Calculated properties

Al4NiRu in R-3m, Pd-on-Ru substitution (Pd_Ru), substituted fraction x = 1/4 by DFT (PBEsol) => density of states within about 0.4 eV of the Fermi level 0.470 states/eV per atom
La3Pb7 in Cmmm by DFT (PBEsol) => density of states within about 0.2 eV of the Fermi level 0.554 states/eV per atom
MgHg4S5 in I-4m2, (100) surface, 6.2 Å film by PBE+D3 => electron affinity 3.94 eV
WMo in Pmmm, (001) surface, 15.6 Å film by DFT (PBEsol) => surface energy 3.33 J/m²